* O3 adsorbed on Rh(111) precovered with 1.9 (MeCp) per nm², 1.57 nm² cell: RPBE//rev-vdW-DF2 (remark: the same calculation in rev-vdW-DF2 missed its lab check on clean surfaces; an adsorbed state may be short-lived; it may split as it lands) E_ads (negative if bound) -1.88 eV
* Pt(MeCp)Me3 adsorbed on Ru(0001), with a quarter layer of O in hcp hollows (2×2), coverage 0.99 per nm², intact: r²SCAN+rVV10 (remark: not checked against measurements; partly dissociated, with a bond stretched by over 18%) adsorption energy E_ads (negative = exothermic) -1.59 eV
* CoCp(CO)2 adsorbed on bare wurtzite ZnO(10-10), coverage 0.75 per nm², intact: HSE06-D3//r²SCAN+rVV10 (remark: not checked against measurements) adsorption energy E_ads (negative = exothermic) -1.98 eV
* B2H6 on bare hex-La2O3(0001), coverage 0.83 per nm², intact: rev-vdW-DF2//r²SCAN+rVV10 (remark: not checked against measurements; at best metastable, as a reacted form is lower in r2SCAN+rVV10) adsorption energy E_ads (negative = exothermic) -0.30 eV